DFT results

- KSrCaNF2 (P3m1): HSE06 hybrid DFT calculated Eg^dir 2.59 eV, calculated band gap with SOC 2.53 eV
- Sc4Fe3Co (P4/nmm): r2SCAN meta-GGA bulk modulus K 83 GPa
- Hf2N2Po (P42/nmc), temperature: 300: Boltzmann equation in PET-MAD, on a structure that the potential relaxed and DFT didn't off-diagonal share of the lattice thermal conductivity at room temperature in an MLIP-based BTE calculation 1.65 %, 4ph share of the total scattering rate of heat-carrying phonons at room temperature (phonon BTE with an ML potential) 5.1 %, κ-weighted median phonon MFP (MLIP, BTE, 300 K) 48.5 nm, κL along a at room temperature (MLIP, BTE) 14.54 W/(m·K), lattice contribution to the thermal conductivity along b at room temperature (Boltzmann transport, ML interatomic potential) 14.54 W/(m·K), c-axis lattice thermal conductivity at room temperature from the Boltzmann transport equation with a machine-learned potential 4.01 W/(m·K)
- Ba2AgWO6 (I4/m): r2SCAN+U bulk modulus K 118 GPa
- Sr3Pt2(10-11) (R-3): r2SCAN meta-GGA work function Φ 2.72 eV
- BeV2O6 (P-1): r2SCAN+U ρ 2.43 g cm⁻³, energy relative to the most stable decomposition products 43 meV per atom
- NdVO4 (P21/c), interstitial H: the study of a defect (r2SCAN, against HSE06's band edges) mid-gap defect formation energy in the most favourable chemical-potential limit 0.22 eV
- BaGd6Sc7O13F (R3): r2SCAN meta-GGA (remark: the magnetic order is undecided) largest local moment 6.86 μB, Js 0.32 T, magnetic energy difference ΔE = E_other − EFM (lowest-energy other order) -1 meV per magnetic atom
- Sr2SnSe3 (P-3m1): r2SCAN meta-GGA ρ 4.90 g cm⁻³, energy relative to the most stable decomposition products 48 meV per atom, E_coh 4.09 eV per atom
- BaSiAs2 (I-42d): HSE06 hybrid DFT formation enthalpy -0.73 eV per atom
- TmBiS3 (P213): r2SCAN+rVV10 (remark: 4f moments left out) magnetization M 0.00 μB per atom
- CsBeAl2SbTe3 (C2221): HSE06+D3 calculated Eg^dir 1.95 eV, calculated band gap with SOC 1.70 eV, ρ 4.93 g cm⁻³, energy relative to the most stable decomposition products 61 meV per atom